DFT results

Within DFT-r2SCAN, the Ag2Y(001) surface in I4/mmm (outermost layer Ag, subsurface Y) is found to have a work function φ of 4.3 eV.
Within DFT-r2SCAN, the (112) surface of FePd3 in I4/mmm (ending in FePd3 over FePd3) is found to have a surface energy σ of 1.6 J m-2.
Within r2SCAN+rVV10 with HSE06 band edges, F incorporated on the Se sublattice in InSe3 in P1 (1a site at (0.56, 0.9, 0.86)) is found to have a no-phonon line energy for hole trapping by the defect in charge state 0 of 1.03 eV, a dFC (hole capture, initial charge state 0) of 0.41 eV, a ⟨ħω⟩ (h⁺ capture, initial q = 0) of 18 meV, a lower bound on the HR factor for hole capture at charge 0 of 22.3, a classical NMP hole-capture barrier (initial charge state 0) of 0.23 eV and a luminescence band maximum for radiative capture of a hole by the defect with charge 0 of 0.61 eV.
Hg on the Ba site in HgBaSe2 in Pmc21 (2a site (0, 0.39, 0.32), most favorable growth conditions for the defect) was studied in r2SCAN+rVV10 with HSE06 band edges, where its formation energy (charge +2, Fermi level at VBM) equals 0.98 eV, its formation energy (charge +1, Fermi level at VBM) equals 1.47 eV, its formation energy (charge 0, Fermi level at VBM) equals 0.99 eV, its formation energy (charge -1, Fermi level at VBM) equals 2.36 eV and its formation energy (charge -2, Fermi level at VBM) equals 3.73 eV.
ErTeI in Pmmn was studied in r2SCAN+rVV10, where its ΔHf equals -1.6 eV atom⁻¹.
Se incorporated on the As sublattice in lanthanum diarsenide in Cc (4a site at (0.2, 0.38, 0.1)) was studied in r2SCAN with HSE06 band edges (remark: further charges may be stable), where its charge-state transition level (+/0) referenced to the VBM equals 1.04 eV and its charge-state transition level (+/0) under the CBM equals 0.01 eV.
Within r2SCAN+rVV10, the In4Ba5Te4S7(010) surface in Imm2 (outermost layer Te, subsurface In, from the bulk band edges) is found to have an ionization energy of 5.5 eV.
the zinc cyanamide(310) surface in I-42d (outermost layer Zn, subsurface N, half a plane of C2N4, C, Zn, N and Zn) was studied in DFT-r2SCAN, where its shift of the outer Zn atoms toward the vacuum, relative to the slab midplane equals -1.09 Å.
the Ru6MnSi5(100) surface in Cmmm (outermost layer Ru6MnSi5, subsurface Ru6MnSi5) was studied in DFT-r2SCAN, where its shift of the outer Mn atoms toward the vacuum, relative to the slab midplane equals 0.22 Å and its shift of the outer Ru atoms toward the vacuum, relative to the slab midplane equals -0.10 Å.
Within DFT-r2SCAN, the IrBiO4(10-1) surface in P21/c (outermost layer Bi, subsurface IrO) is found to have a shift of the outer Bi atoms toward the vacuum, relative to the slab midplane of -0.25 Å.
the Ti2PbO5(010) surface in Pmmn (outermost layer O, subsurface Ti, O and PbO) was studied in DFT-r2SCAN, where its average surface stress (fxx + fyy)/2 (positive in tension) equals 2.6 N/m.
Within DFT-r2SCAN, a random solid solution of La0.5Y0.5VO4 in I41/amd is found to have a mixing enthalpy of 11.4 meV/atom, an interaction parameter Ω of 0.274 eV per shared site, a calculated density of 4.45 g/cm³ and a relative volume deviation from Vegard's law of 0.1 %.